r2SCAN meta-GGA gives NbCrFe (Imma) a states at the Fermi level per eV per atom of its element (Nb 4d) of 0.82, a states at the Fermi level per eV per atom of its element (Cr 3d) of 0.86 and a states at the Fermi level per eV per atom of its element (Fe 3d) of 0.72.
r2SCAN meta-GGA gives Pd$_2$MgSb (P4/mmm) a states at the Fermi level per eV per atom of its element (Pd 4d) of 0.22, a states at the Fermi level per eV per atom of its element (Sb 5s) of 0.097 and a states at the Fermi level per eV per atom of its element (Sb 5p) of 0.47.
r2SCAN meta-GGA gives scandium digermanide (I4$_1$/amd) a states at the Fermi level per eV per atom of its element (Sc 3d) of 0.56, a states at the Fermi level per eV per atom of its element (Ge 4s) of 0.031 and a states at the Fermi level per eV per atom of its element (Ge 4p) of 0.27.
r2SCAN meta-GGA predicts that Rh$_2$Y$_2$Ge (C2/c) has a states at the Fermi level per eV per atom of its element (Y 4d) of 0.71, a states at the Fermi level per eV per atom of its element (Rh 4d) of 0.44, a states at the Fermi level per eV per atom of its element (Ge 4s) of 0.033 and a states at the Fermi level per eV per atom of its element (Ge 4p) of 0.47.
r2SCAN meta-GGA gives Sc3VC3 (Cmcm) a states at the Fermi level per eV per atom of its element (Sc 3d) of 0.10, a states at the Fermi level per eV per atom of its element (V 3d) of 0.082 and a states at the Fermi level per eV per atom of its element (C 2p) of 0.056.
r2SCAN meta-GGA predicts that Co$_5$Mn$_3$ (Cmmm) has a states at the Fermi level per eV per atom of its element (Mn 3d) of 0.43 and a states at the Fermi level per eV per atom of its element (Co 3d) of 0.30.
r2SCAN meta-GGA gives RhNi$_2$Nb$_2$ (P4/mbm) a states at the Fermi level per eV per atom of its element (Nb 4d) of 0.51, a states at the Fermi level per eV per atom of its element (Ni 3d) of 0.23 and a states at the Fermi level per eV per atom of its element (Rh 4d) of 0.24.
r2SCAN meta-GGA gives Y2RhIn3 (Pmm2) a states at the Fermi level per eV per atom of its element (Y 4d) of 0.57, a states at the Fermi level per eV per atom of its element (Rh 4d) of 0.61, a states at the Fermi level per eV per atom of its element (In 5s) of 0.022 and a states at the Fermi level per eV per atom of its element (In 5p) of 0.37.